Task: estimate the DFT (PBEsol) result for O migration by the interstitial mechanism in Ag (Fm-3m) (path: the lowest for long-range travel).
Answer: migration energy barrier 0.50 eV

Q: What does r²SCAN+rVV10//rev-vdW-DF2 give for HI* + F* → HF* + I* on Ru(0001) (remark: not checked against measurements)?
A: The surface reaction energy ΔE, each adsorbate in its own cell is -1.69 eV.

Q: What does PBE0-D3(BJ) give for the gas-phase reaction ZrI4 + H2O → ZrI3(OH) + HI?
A: The absolute wavenumber of the transition state's imaginary normal mode is 579 cm⁻¹, the breaking O-H bond length in the transition state is 1.438 Å, the breaking Zr-I bond length in the transition state is 3.280 Å, the RTS(I-H) for bond formation is 1.742 Å and the RTS(Zr-O) for bond formation is 2.002 Å.

Q: What does HSE06-D3(BJ) on r²SCAN+rVV10 geometries give for a parallel bilayer of BN sliding from Ab Bc to Ab Ca stacking (sites lettered from the bottom, anions in capitals) (remark: not checked against measurements)?
A: The change in the vacuum-to-vacuum electric potential difference, top minus bottom is -218.3 mV and the 2D ferroelectric polarization (half the magnitude of the out-of-plane dipole change per area on switching) is 0.967 pC/m.

Q: What does hybrid DFT (HSE06) give for Zr on Mg's site in rutile MgF2 (P42/mnm) (with the pure elements as reservoirs) (remark: a hybrid suits this metal reservoir poorly; not checked against measurements)?
A: The defect formation enthalpy with the Fermi energy at midgap is 0.22 eV, the stable charge state q at midgap EF is 2 e, the E_form at the VBM (q = +2) is -9.25 eV, the E_form at the VBM (q = +1) is -3.91 eV and the E_form at the VBM (q = 0) is 4.01 eV.

Q: What does DFT (LDA) give for wurtzite AlN with Mg on 16.7% of the cation sites and Si on 16.7% of the cation sites ((0001) film at +1% biaxial strain, one quasi-random Al32Mg8Si8N48 cell) (remark: not checked against measurements)?
A: The a is 3.131 Å and the lattice constant c is 4.920 Å.

Q: What does DFT (r2SCAN) give for tungsten in place of an zirconium atom in amorphous Zr₄₁Si₁₁N₄₈ (mean over sites) (remark: not checked against measurements; a learned potential made the glass)?
A: The substitutional formation energy referenced to bulk W and bulk Zr is 3.20 eV.

Task: estimate the CCSD(T)//PBE0-D3(BJ) result for the gas-phase reaction SiF3(NEtMe) → SiF3 + NEtMe (remark: not checked against measurements).
Answer: bond dissociation enthalpy at 298 K 445.3 kJ/mol

Task: estimate the DFT (r2SCAN) result for an O atom (bonded to 4 Zn; 3.48 Å from the defect) at interstitial H (charge +1; as a hydroxyl; nearest metals Zn at 2.4 Å, Zn at 2.4 Å, Zn at 2.5 Å, Zn at 2.9 Å and Zn at 2.9 Å) in amorphous In-Zn oxide (In:Zn = 1:3) (remark: not checked against measurements; a learned potential made the glass; without the cell's charged background, about 0.2 eV higher per unit of positive charge; with the core hole its sign may differ).
Answer: ΔEB(O 1s, initial state) with respect to the pristine-film O average 0.16 eV and O 1s binding energy shift without final-state effects, relative to the same atom in the absence of the defect 0.06 eV

Q: What does r²SCAN+rVV10 give for ZrCp(NMe2)3 adsorbed on Mo(110), with half a layer of O in threefold hollows (2×1) (coverage 0.89 per nm², intact) (remark: not checked against measurements; at best metastable, as a reacted form is lower in r2SCAN+rVV10)?
A: The E_slab+ads − E_slab − E_ads,free is -2.23 eV.

Task: estimate the r²SCAN+rVV10 result for a surface Al atom (bonded to 5 O, and to O of the adsorbate; 2.0 Å below the adsorbate-free surface's top heavy atom) beside intact adsorbed HCHO on am-Al₂O₃ with a surface OH concentration of 7.2 per nm² (coverage 0.90 per nm²) (remark: one small patch, and a learned potential made the glass; the surface is metastable, as it has a lower form; at best metastable, as a reacted form is lower).
Answer: smallest bond length d(Al–O) 1.83 Å, longest Al–O bond length 2.05 Å and r(Al_surf–O_ads) 2.02 Å

Task: estimate the RPBE on r²SCAN geometries result for iron diffusion via vacancies in Al₃Ti (I4/mmm, No. 139) (on Al's site, paired with a vacancy of Al) (remark: not checked against measurements).
Answer: vacancy–solute binding energy, positive for attraction 0.14 eV